Calculated properties

Zr3Pd4Zn4 (space group Immm)
functional: r2SCAN meta-GGA
worst-axis ρ_0λ: 30.6 ×10⁻¹⁶ Ω m²

Hf4ZnC2Sb (space group P-6m2, hexagonal)
functional: r2SCAN meta-GGA
worst-axis ρ_0λ: 37.9 ×10⁻¹⁶ Ω m²